DFT results

PBEsol+DMFT gives a (100) film of ScFeSi (about 10 Å thick (on the ordered crystal's own axes), with Mn for the outermost Fe) a largest local d moment surviving at long times in the paramagnet of 2.941 μ_B and a largest unscreened (instantaneous) d-shell local moment of 3.201 μ_B.
PBEsol gives Cl_F in Cs₃SO₄F in P4̄3m, #215 (substituted fraction x = 1/4) a substitution energy of 1.93 eV.
rVV10 predicts that Va_S⁰ (next to 3 Sb) in CrSb₃S₈ in R3̄m, #166 (24-atom supercell, elemental reference states) has a formation energy of 0.79 eV.
SevenNet-0 (machine-learned potential) gives Cd₄Ac₄As₃PO₄ in I4mm, #107 an aggregate shear-wave velocity V_S of 1.935 km/s and a Debye temperature (elastic) of 229.8 K.